knebelite (MnFeSiO$_4$) was studied in r2SCAN+U, where its calculated density equals 4.23 g cm⁻³ and its signed distance to the hull of all other phases (positive above) equals -5 meV atom⁻¹. As measured, it has a density of 4.249 g/cm³ (olivine, 298 K, X-ray diffraction).
SrPt$_2$ (No. 227) was studied in DFT (PBE), where its calculated density equals 12.97 g cm⁻³, its signed distance to the hull of all other phases (positive above) equals -176 meV atom⁻¹, its cohesion energy equals 5.08 eV/atom and its total DOS at the Fermi energy equals 0.75 per eV per atom. Experimentally, it has a density of 13.65 g/cm³ (Cu2Mg type (C15)).
Within r2SCAN+DMFT on the frontier bands at 600 K, paramagnetic, SrCrTeO6 (C2) (bands: r2scan, kelvin: 600) is found to have a calculated electronic gap of the paramagnetic phase from dynamical mean-field theory applied to the frontier bands of 3.1 eV and a long-lived local moment along one axis from paramagnetic DMFT on the frontier bands of 2 μB.
Sr$_2$NiTaO$_6$ (No. 87) was studied in r2SCAN+U, where its volume per atom equals 12.1 Å³/atom.
Within DFT (r2SCAN), Zr$_2$CuAl$_3$ (No. 166) is found to have a calculated density of 5.35 g cm⁻³, a signed distance to the hull of all other phases (positive above) of -28 meV atom⁻¹, a cohesion energy of 4.91 eV/atom and a total DOS at the Fermi energy of 0.52 per eV per atom.
Within DFT (r2SCAN), KTa(PO$_4$)$_2$ (No. 12) is found to have a formation energy from the elements of -2.65 eV/atom.
KAgO (No. 139) was studied in DFT (r2SCAN), where its ion-clamped dielectric constant (r²SCAN) equals 3.66.
Within DFT (r2SCAN), KCuZr$_2$S$_4$ (No. 166) is found to have a volume per atom of 19.6 Å³/atom.
Within PBEsol+DMFT at 600 K, MnTiO$_3$ (No. 161) is found to have a magnetic-ion share of the DOS at whichever edge of that gap has the smaller share of 2 %.
Within DFT (PBE), LiAlS$_2$ (No. 92) is found to have a formation energy from the elements of -1.27 eV/atom.
Within r2SCAN+rVV10, LiMgPdSn-type TiVCrAl is found to have a calculated density of 4.98 g cm⁻³, a signed distance to the hull of all other phases (positive above) of -42 meV atom⁻¹, a cohesion energy of 4.60 eV/atom and a total DOS at the Fermi energy of 0.08 per eV per atom.
Within r2SCAN+rVV10, La$_6$Hg$_3$Sb$_8$ (No. 5) is found to have a calculated density of 7.85 g cm⁻³, a signed distance to the hull of all other phases (positive above) of 57 meV atom⁻¹, a cohesion energy of 3.97 eV/atom and a total DOS at the Fermi energy of 0.04 per eV per atom.